Calculated properties

When HfTe (space group P4/nmm) is calculated with r2SCAN+rVV10, the shear modulus μ is 37 GPa and the Young's modulus E is 91 GPa.

We ran HSE on Ga1 Lu1 O3 (space group P63cm, #185) and found that its calculated Eg is 4.62 eV.

We ran Boltzmann equation in r2SCAN+U on Cr1 Lu2 O7 Sb1 (space group Imma, #74) (temperature: 300) (remark: without scattering by spins) and found that its isotropically averaged lattice contribution to the thermal conductivity at 300 K (DFT+U, r2SCAN functional) is 2.13 W/mK, its minimum over directions of the lattice thermal conductivity κl at 300 K from Boltzmann transport using r2SCAN with a Hubbard U correction is 1.98 W/mK and its ratio of κph along the most conductive direction to that along the least conductive (300 K, Boltzmann equation, r²SCAN+U) is 1.19.

We ran r²SCAN on S1 Sc1 Se1 Te2 Y1 (space group P-1, #2) and found that its theoretical density is 5.10 g/cm3 and its cohesion energy is 4.61 eV atom⁻¹.

When B4 Fe1 Mn2 (space group Immm, #71) is calculated with r²SCAN, the magnetic moment per atom is 1.05 μB per atom.

We ran r²SCAN on Ag1 Pd2 Zn1 (space group P4/mmm, #123) and found that its magnetic moment per atom is 0.00 μB per atom.

When Gd2 N3 Ru1 (space group Immm, #71) is calculated with r2SCAN, with independent particles, the optical constant k of the film at 193 nm is 1.48 and the thin-film refractive index (n) at λ = 193 nm is 2.38.

We ran r²SCAN on O7 Si2 (space group R-3m, #166) and found that its volume per atom is 17.3 Å³ per atom.

When CaBi6S4 (space group P-3m1) is calculated with r²SCAN, the bulk modulus is 27 GPa.

We ran HSEsol on Ag3 Na1 S8 Sc4 (space group R-3m, #166) and found that its volume per atom is 18.9 Å³ per atom.

We ran r²SCAN on Ca3 O4 Y1 (space group Cmmm, #65) and found that its theoretical density is 4.13 g/cm3, its energy above the convex hull of competing phases is 71 meV per atom, its cohesion energy is 5.87 eV atom⁻¹ and its DOS at the Fermi level is 0.19 per eV per atom.

When MgCo2TiO6 (space group R3) is calculated with r2SCAN+U, the calculated Eg is 2.29 eV.

We ran r²SCAN on HfTi5O12 (space group Cmmm) and found that its calculated Kane parameter Ep for the transition across the lowest direct bandgap is 0.00 eV.

When a (001)-oriented surface of Cu2 O2 Pb1 (space group C2/c, #15) is calculated with r2SCAN+U, the surface energy is 0.66 J m⁻².

We ran r²SCAN on a (310)-oriented surface of Ti3 W1 (space group Fm-3m, #225) and found that its surface energy is 2.12 J m⁻².

We ran r²SCAN on C1 N6 Ti8 (space group Fm-3m, #225) and found that its magnetic moment per atom is 0.00 μB per atom.

When a (001)-oriented surface of copper disulphide (space group Pnnm, #58) is calculated with r2SCAN+rVV10, the surface energy is 0.61 J m⁻².

When B4 S1 Se11 W4 (space group P-3m1, #164) is calculated with r2SCAN+rVV10, the volume per atom is 18.6 Å³ per atom.

We ran rev-vdW-DF2 on C2F4 (space group P21/c) and found that its formation energy is -1.20 eV atom⁻¹.

When B1 Be1 Ga1 Se4 (space group I-4, #82) is calculated with DD-RSH-CAM with spin-orbit coupling, the calculated Eg is 3.37 eV.

We ran r2SCAN+DMFT at 600 K with a fixed double counting on Co1 Mn1 Ni1 Si1 (space group F-43m, #216) (double counting: fixed, bands: r2scan, kelvin: 600) and found that its change in resistivity ρ on lowering the assumed scattering rate from Γ to Γ/10 is 13 %, its thermoelectric power factor S²σ of the paramagnetic phase at 600 K from DMFT is 0.8 μW/(cm K²) and its paramagnetic-state electron thermal conductivity at 600 K from dynamical mean-field theory is 10.1 W/mK.

We ran a learned potential, quasi-harmonic to first order, on a structure that the potential relaxed and DFT didn't on Mo2RuAl4B2 (space group Pmmn) and found that its coefficient of linear thermal expansion parallel to c at 300 K (machine learning force field) is 9.3 ppm/K.

When a (10-11)-oriented surface of V2CH (space group P3m1, #156) is calculated with r²SCAN, the surface energy is 1.86 J m⁻².

We ran r²SCAN on a (10-11)-oriented surface of Ni3 U1 (space group P63/mmc, #194) and found that its work function is 3.96 eV.

We ran r2SCAN+rVV10 on B2 F12 Mg1 Xe2 (space group Fdd2, #43) and found that its theoretical density is 3.32 g/cm3, its energy above the convex hull of competing phases is 18 meV per atom and its cohesion energy is 3.85 eV atom⁻¹.

We ran HSE on B24 C4 Mg1 Zn1 (space group Imm2, #44) and found that its calculated smallest direct gap is 2.36 eV.

When Cd1 Ge1 In2 N4 (space group I-4, #82) is calculated with r2SCAN+rVV10, the bulk modulus is 155 GPa.

When Al1 Ga1 Te2 (space group R3m, #160) is calculated with r2SCAN+rVV10, the magnetic moment per atom is 0.00 μB per atom.

When Na5Ca3SbN (space group P4mm) (wavelength: 800, thickness: 10) is calculated with r2SCAN, for the best-conducting or the mean polarisation (remark: above a zero of ε1 at 2.12 eV that is too damped to count), the energy of the first plasmon for the polarisation of highest conductivity or averaged over polarisations is 7.15 eV.

We ran perturbation theory (r2SCAN) on Cd1 Hf1 N2 (space group R-3m, #166) (temperature: 600, bands: hse06, carriers: holes, doping: 19) and found that its ε∞ used in AMSET is 8.5.

When As7 Li1 Na6 S14 Sc14 (space group R-3, #148) is calculated with r²SCAN, the formation energy is -1.83 eV atom⁻¹.

When Ca1 H6 Ru2 (space group Pnma, #62) (temperature: 300) is calculated with r²SCAN, the maximum directional lattice thermal conductivity at 300 K from the Boltzmann transport equation with r2SCAN is 5.35 W/mK, the average lattice thermal conductivity κL at 300 K without isotope scattering (Boltzmann transport equation, r2SCAN) is 4.84 W/mK, the proportion of heat-carrying phonon scattering due to four-phonon interactions in an r2SCAN BTE calculation at 300 K is 17.0 %, the mean free path above which phonons carry half of the heat at 300 K (Boltzmann transport, r²SCAN) is 37.0 nm, the κ_lat along the a axis at 300 K from the phonon Boltzmann equation in r2SCAN is 4.43 W/mK and the r2SCAN lattice thermal conductivity κL in the b direction at 300 K from the phonon Boltzmann equation is 4.18 W/mK.